First-principles data

Pd3CoPtNi5 [Pm, No. 6], +3% biaxial strain in the (001) plane by GGA-PBEsol -> density of states within about 0.2 eV of the Fermi energy 1.485 states/eV per atom, spin polarisation near the Fermi level -69.20 %, maximum local spin moment 1.916 Bohr magnetons, ⟨σ∥⟩ (tension positive) 8.813 GPa
Cr5Ge3 [I4/mcm, No. 140] by SevenNet-l3i5 (machine-learned potential) -> atomic volume 12.8 Å3/atom
Cs2LuScS4 [R-3m, No. 166] by SevenNet-0 (machine-learned potential) -> Hill-averaged shear modulus GH 23.57 GPa, E_Hill 59.85 GPa, C11 76.36 GPa, C12 26.01 GPa, C13 24.44 GPa, C33 87.46 GPa
Rb4Te3Se [Pm, No. 6], +1.5% biaxial strain in the (001) plane by M08-HX -> calculated smallest direct gap 4.011 eV
Mg4Zn2S3Te3 [P3m1], at 3 GPa by SevenNet-0 (machine-learned potential) -> atomic volume 25.4 Å3/atom
SnGe4S3Te2 [R3m, No. 160], +0.8% biaxial strain in the (0001) plane by LDA (remark: doubtful: it relaxed to a cell whose proportions differ from the given one's by over 8%) -> atomic volume 23.0 Å3/atom
IrSn2 [Fm-3m, No. 225] by GGA-PBEsol -> B0 129 GPa
Mg2ZrSnO6 [R3] by HSE06 -> calculated Eg 5.90 eV
Ta3Cu5 [P4/mmm, No. 123] by GGA-PBEsol -> density of states within about 0.2 eV of the Fermi energy 0.777 states/eV per atom
InAl3Se4 [P63mc, No. 186] by PBEsol+D3(BJ) -> atomic volume 24.3 Å3/atom
VSi [P213, No. 198] by AM05 -> density of states within about 0.2 eV of the Fermi energy 0.488 states/eV per atom
ZrCo2Sb2 [P-3m1, No. 164], at 1.5 GPa by GGA-PBEsol -> atomic volume 17.6 Å3/atom
Cr5B3 [I4/mcm], at 12 GPa by r²SCAN -> lattice parameter a 5.347 Å, c-axis length 9.741 Å, density 6.975 g/cc, nearest-neighbor distance averaged over all atoms 2.054 Å, shortest Cr nearest-neighbour distance 2.122 Å, first-shell Cr bond distance (max.) 2.225 Å [experiment: Cr5B3 (tetragonal, I4/mcm) at ambient pressure: a = 5.473 Å]
Hf4CoP [P4/mcc] by GGA-PBEsol -> density of states within about 0.4 eV of the Fermi energy 0.907 states/eV per atom
Ti6Ge2Pt [P-62m, No. 189], on the lattice of Ti6Ge2Si by PET-MAD-S 1.6 (machine-learned potential) -> Hill-averaged shear modulus GH 55.74 GPa, E_Hill 147.7 GPa, C11 239.5 GPa, C12 123.7 GPa, C13 117.5 GPa, C33 138.7 GPa
CdHg2Zn2S5 [R3m, No. 160] by Stillinger-Weber (force field) -> Hill-averaged shear modulus GH 31.40 GPa, E_Hill 83.44 GPa, C11 129.6 GPa, C12 58.33 GPa, C13 56.45 GPa, C33 129.8 GPa
MgCd3S4 [R3m, No. 160] by mBJ -> me* 0.28 m_e
LaAgC [P4/nmm, No. 129] by HSE06 (remark: doubtful: it includes the strain energy of another functional's geometry) -> formation enthalpy 0.52 eV per atom
NaInP [P-1, No. 2] by LDA -> atomic volume 22.8 Å3/atom
Sr4PbO5 [I4/mmm, No. 139] by LAK -> calculated smallest direct gap 1.453 eV
Cd7ZnSeTe7 [R3m, No. 160], +2% biaxial strain in the (0001) plane, other dimensions held by r²SCAN -> nearest-neighbor distance averaged over all atoms 2.803 Å, shortest Zn nearest-neighbour distance 2.670 Å, first-shell Zn bond distance (max.) 2.790 Å
NaAc2FeSe6 [Fm-3m, No. 225] by GGA-PBEsol (remark: without LO-TO splitting) -> highest optical phonon frequency at Γ 316 cm-1
Al4S4SeTe [C2/m, No. 12] by GGA-PBEsol -> optical absorption threshold at 10 per micron 1.846 eV, R(589 nm) 36.66 %, refractive index at 589 nm 3.855, imaginary refractive index (589 nm) 0.881, refractive index at 193 nm 1.620, imaginary refractive index (193 nm) 1.825
Ta4RuCo7 [P2/m] by SevenNet-0 (machine-learned potential) -> B0 213 GPa
Ta8Co2AlGa [P422, No. 89], -3% biaxial strain in the (001) plane by PET-OMat-S (machine-learned potential) -> elastic strain energy 33.87 meV/atom, ⟨σ∥⟩ (tension positive) -11.60 GPa
V4CrMn [P4/mmm] by PET-OMat-S (machine-learned potential) -> Hill-averaged shear modulus GH 59.02 GPa, E_Hill 161.5 GPa, C11 350.2 GPa, C12 134.3 GPa, C13 135.2 GPa, C33 331.2 GPa
C12H4F4Cl2Se2 [P-1, No. 2], -1.5% uniaxial strain along [010] by HSE06+D3 -> first-shell C bond distance (max.) 1.391 Å, avg. transverse strain εT 0.912 %
V4CuAgGa2 [Pm, No. 6] by r²SCAN -> atomic volume 14.0 Å3/atom
C6H7N3OS [P21/c], at 2 GPa by r2SCAN+D3(BJ) -> calculated smallest direct gap 2.398 eV
GeSn5C2 [Pm] by BEEF-vdW (remark: doubtful: the k-mesh, or the interpolation on it, may be too coarse) -> density of states within about 0.2 eV of the Fermi energy 0.441 states/eV per atom
MgZrTe2 [P63/mmc] by GGA-PBEsol (remark: doubtful: the gap is so narrow that the bands may be inverted) -> hole conductivity effective mass (directional harmonic mean) 0.791 m_e
r-boron nitride, at 1.5 GPa by optB88-vdW (remark: doubtful) -> hole conductivity effective mass (directional harmonic mean) 0.933 m_e